Calculated properties

r²SCAN predicts that the fluorine-on-oxygen substitutional defect in InGaZnO4 (amorphous, low density, 4.75 g/cm³) (site: O, original first shell: 3 Zn at 1.95/2.00/2.05 Å + 1 In at 2.06 Å) (remark: a learned potential made the glass; not checked against measurements; one site in one model; in a larger cell the conduction band may take its electrons) has a transition level below conduction band (+1/-1) of -1.13 eV.